Calculated properties

crystal; case; method; remark; segregation energy at the TiN fracture surface relative to substitutional solute in bulk MoSi2 (negative if favourable) [eV]
S-for-Si substitution at the CSL interface of tetragonal MoSi2(110) and TiN(111) (Ti-terminated); 0.71 nm² of interface per solute atom, surface cell ratio 4:9, relative rotation 0.1°, residual TiN strain 0.9% / 0.6%; r²SCAN; "not checked against measurements; an idealized interface, with no sites tried inside the TiN; the conductor would break within itself first"; -4.40